{"compound": "Pt_Ti in TiSi2(111) (C54 phase, Si-terminated, site depth 1.8 Å)", "system": "axes a < b < c", "method": "rev-vdW-DF2", "remark": "this method missed its lab check on pure metals; the clean surface is partly reconstructed", "energy to replace one titanium atom with platinum using the elemental solids as reservoirs [eV]": 1.04, "E_seg (vs. equivalent site 4.7 Å deep, negative when this site is preferred) [eV]": -0.39}
{"compound": "one Sr atom on free-standing monolayer 1H-MoS2 with one S vacancy in the upper face", "method": "RPBE on r2SCAN+rVV10 geometries", "remark": "not checked against measurements; an electronic state is unsure; assumes that the spin changes freely", "ΔE‡ for downward passage through the sheet, relative to the landing site on the upper face [eV]": 9.12, "through-sheet diffusion barrier from below, starting at the landing site [eV]": 7.84}
{"compound": "gas-phase EI fragmentation TeOBr2 + e⁻ → [TeBr2]⁺ + O + 2e⁻", "method": "B2GP-PLYP-D3(BJ)//ωB97X-D3(BJ)", "remark": "not checked against measurements", "0 K thermochemical limit for the reaction [eV]": 12.07}
{"compound": "gas-phase dissociative ionization e⁻ + InMe2(dmp) → InMe2⁺ + dmp + 2 e⁻", "system": "dmp: 3-dimethylaminopropyl", "method": "PBE0-D3(BJ)//ωB97X-D3(BJ)", "remark": "not checked against measurements", "0 K thermochemical limit for the reaction [eV]": 8.89}
{"compound": "breakup of the free negative ion SiHBr3⁻ into SiHBr2⁻ and Br fragments", "method": "ωB97M-V//ωB97X-D3(BJ)", "remark": "not checked against measurements", "dissociation energy at 0 K [eV]": 2.13}
{"compound": "hydroxylated m-HfO2(001) with 7.6 bridging OH groups per nm²", "system": "reaction O-HfCl3* + H2O → O-HfCl2(OH)* + HCl (co-reactant's ligand exchange; following O-H* + HfCl4 → O-HfCl3* + HCl; the grafted Hf is bonded to two O and one OH of the surface; one surface proton has also moved), 1.06 nm² cell", "method": "r2SCAN+rVV10", "remark": "this method missed its lab check on barriers; a higher saddle may lie on the way; a lower path may exist; no saddle was found; the barrier may be largely the molecule's release from another site", "forward reaction barrier from the adsorbed state [eV]": 1.60}
{"compound": "pristine Cu(111)", "system": "inhibitor layer of 1,3-diisopropylimidazol-2-ylidene (bound by IiPr → IiPr*), 1.48 nm² cell", "method": "rev-vdW-DF2//r2SCAN+rVV10", "remark": "r2SCAN+rVV10 missed its lab check on layers' densities and losses", "reaction energy per molecule for raising the grafting density from 0 to 0.7 nm⁻² [eV]": -1.96, "reaction energy per molecule for raising the grafting density from 0.7 to 1.3 nm⁻² [eV]": -1.83, "reaction energy per molecule for raising the grafting density from 1.3 to 2 nm⁻² [eV]": -0.38}
{"compound": "copper dialuminide", "space_group": "I4/mcm, no. 140", "system": "vacancy-assisted Rh migration, on Al's site, paired with a vacancy of Al", "method": "PBEsol on r2SCAN geometries", "remark": "the same calculation in r2SCAN missed its lab check", "diffusion activation energy at constant vacancy concentration [eV]": 0.75}
{"compound": "intact O2 molecule in the interstitial space of amorphous In–Ga–Zn oxide (In/Ga/Zn = 1/1/4)", "system": "at a site beside a void where it rests at charge 0 as a triplet O2 molecule, with O bonded to Zn at 2.48 Å, and O bonded to no metal, Fermi level at the conduction band minimum, against O2 gas", "method": "HSE06 (relaxed in HSE06)", "remark": "a learned potential made the glass; not checked against measurements, and a related check on crystals missed; without dispersion; one site in one model", "defect formation energy E^f[X^q] for q = 0 [eV]": 1.02, "defect formation energy E^f[X^q] for q = -1 [eV]": 0.35, "defect formation energy E^f[X^q] for q = -2 [eV]": -0.12}
{"compound": "the reaction Ru(C6H6)(chd)* → Ru(cyclo[CCHCHCHCHCH])(chd)* + H* on Ru(0001) precovered with 1.3 C6H6 per nm²", "system": "1.59 nm² cell, chd: 1,3-cyclohexadiene", "method": "rev-vdW-DF2", "remark": "this method missed its lab check on clean surfaces' barriers; the barrier may be too high, as the path starts above the reactants' lowest state; any barrier to entering the layer is left out", "E_TS relative to the gas-phase reactant [eV]": -0.61}
{"compound": "cubic strontium titanate", "space_group": "Pm-3m, no. 221", "system": "Fe_{Ti}, with the pure elements as reservoirs", "method": "rev-vdW-DF2 with HSE06 band edges", "remark": "not checked against measurements", "E_form (E_F at midgap) [eV]": 6.22, "defect charge state q (E_F at midgap) [e]": 1}
{"compound": "hydrogenated amorphous silicon nitride (SiN:H) with 20% H (modelled as Si44N62H26)", "system": "reaction Si-H + H2 → Si-H + H2 of one molecule with one Si-H bond, at one 1.45 Å bond picked as typical, with the attacked Si bonded to 1 H and 3 N, and the leaving H to 1 Si, in the product", "method": "r2SCAN+rVV10", "remark": "the glass is a bond-switching model", "atoms-in-molecules (AIM) charge on the Si undergoing attack [e]": 2.98, "Bader effective charge of the attacking H atom from the molecule [e]": -0.67}
{"compound": "amorphous HfAl2O5 network", "system": "reaction Hf-O + HF → Hf-F + H-O of one molecule with one Hf-O bond, at one 2.29 Å bond picked as typical, with the attacked Hf bonded to 7 O, and the leaving O to 3 Hf at angles of 94° and 103° to the bond", "method": "r2SCAN+rVV10", "remark": "this method missed its lab check on reaction energies; a learned potential made the glass; other bonds change too; the search is unsure in glasses with a metal; the molecule falls apart with no barrier", "net reaction energy E_rxn (reference: molecule in vacuum and empty glass matrix, negative values favorable) [eV]": -0.76}
{"compound": "a-In–Ga–Zn–O with cation ratio In:Ga:Zn = 1:2:1", "system": "Zn atom (neighbours O at 1.94, 1.96 and 2.24 Å; H at 1.59 Å; nearest metal Ga at 2.91 Å; 1.59 Å from the defect) at interstitial H (charge -1; as H on metal; nearest metals Zn at 1.6 Å, Ga at 1.8 Å, In at 3.1 Å, Ga at 3.2 Å and Ga at 3.2 Å)", "method": "HSE06 ΔSCF on r2SCAN geometries", "remark": "not checked against measurements; a learned potential made the glass; usually not the lowest form at this charge; without the cell's charged background, about 0.2 eV higher per unit of positive charge", "Zn 2p core-level binding energy shift relative to the Zn average in the defect-free film [eV]": 0.04}
{"compound": "bilayer-stepped 4H-SiC(0001), otherwise H-saturated", "system": "reaction SiCl4(g) → SiCl3* + Cl* (dissociative adsorption) at two neighbouring atoms of a step's edge (bare C and bare C), 2.62 nm² cell", "method": "HSE06-D3(BJ)//r2SCAN+rVV10", "remark": "not checked against measurements", "adsorption energy of the reactant before it reacts (negative values mean binding) [eV]": -0.52, "reaction energy relative to the separated reactants [eV]": -1.65}
{"compound": "perovskite phase of SrTiO3", "system": "(001) film clamped to the lattice of SrVO3, space group I4cm, pseudocubic axes a ≤ b", "method": "DFT (LDA)", "remark": "not checked against measurements", "length of lattice vector a [Å]": 3.776, "cell length b [Å]": 3.776, "cell parameter along the c axis [Å]": 3.937, "volume per formula unit [Å^3]": 56.14, "average inter-octahedral bond angle at the shared anions [degrees]": 168.5}